DFT results

Calculations on hexagonal AgSnN (P6_3mc, No. 186) with DFT-LDA (remark: doubtful) yield a DOS within ~0.2 eV of EF of 0.045 states/eV per atom.
With LDA (VWN), we obtain for hexagonal PtBi (P6_3/mmc, No. 194) (on the lattice of MnBi) a DOS within ~0.2 eV of EF of 0.443 states/eV per atom and an average band velocity magnitude at EF of 8.978 10⁵ m/s.
Calculations on MnCoB2 (I-4m2) with DFT-LDA yield a DOS within ~0.2 eV of EF of 0.666 states/eV per atom, a spin polarization P close to the Fermi level of 39.74 % and a largest local spin magnetic moment μ_spin of 1.329 Bohr magnetons.
Calculations on orthorhombic Co5CuSn2 (Pmm2, No. 25) with GGA-PBEsol yield a DOS within ~0.2 eV of EF of 1.462 states/eV per atom, a spin polarization P close to the Fermi level of -64.92 % and a largest local spin magnetic moment μ_spin of 1.177 Bohr magnetons.
With GGA-PBE, we obtain for HgZnSeTe (Amm2) a DOS within ~0.2 eV of EF of 0.207 states/eV per atom and an average band velocity magnitude at EF of 8.003 10⁵ m/s.
Calculations on Rh3Pb2S2 (R-3m) (+1% biaxial strain in the (0001) plane) with GGA-PBEsol yield a DOS within ~0.2 eV of EF of 0.561 states/eV per atom, an E_strained − E_unstrained of 2.341 meV/atom and an average in-plane stress (σxx + σyy)/2 (tensile > 0) of 1.887 GPa.
Calculations on orthorhombic Ti2TaMoSi4 (Pmm2, No. 25) with r2SCAN meta-GGA yield a DOS within ~0.2 eV of EF of 0.402 states/eV per atom.
Calculations on a two-dimensional crystal of Hf2S2SeTe (-2.4% biaxial strain in its plane) with GGA-PBE yield a DOS within ~0.2 eV of EF of 0.184 states/eV per atom, an E_strained − E_unstrained of 12.98 meV/atom and an average in-plane stress (tensile positive) of -2.111 N/m.